DFT results

We ran PET-OMat-S (machine-learned potential) on TiVSi4 (Amm2) (+3% uniaxial strain along [001]) and found that its total energy per atom referenced to zero strain is 6.147 meV atom⁻¹ and its uniaxial tensile stress (negative in compression) is 4.636 GPa.
When ScBa2NbO6 (P4/mmm) (+4.5% biaxial strain in the (001) plane) is calculated with DFT (PBEsol), the total energy per atom referenced to zero strain is 52.52 meV atom⁻¹ and the average in-plane stress (tensile positive) is 12.54 GPa.